Simulation summary

TaNi2Si2 (I4/mmm) by HSE06 hybrid DFT -> bulk modulus 220 GPa
V5Ru (Cmmm) by r2SCAN meta-GGA -> resistivity at 300 K 15.6 μΩ cm
tetragonal ordered Mg0.75Zn0.25O (No. 129) by DFT-LDA -> computed smallest direct gap 3.542 eV
orthorhombic Mg3HfZr2Ir3In3 (No. 44) by DFT-LDA (remark: doubtful) -> electron effective mass 1.04 m_e
orthorhombic CsNO3 (No. 59) by HSE06 hybrid DFT -> computed band gap 5.23 eV
CrTiWN3 (P3m1) by TM -> formation energy -0.83 eV/atom
Y3ScS8 (P1) by DFT (PBEsol) -> formation energy -1.76 eV/atom
trigonal Hf3S2Se2Te2 (No. 156), ε_biax = -0.75% in the (0001) plane by r2SCAN+D3(BJ) -> density of states within about 0.2 eV of the Fermi level 0.180 states/eV per atom, energy relative to the unstrained cell 1.197 meV/atom, mean in-plane stress, positive in tension -0.993 GPa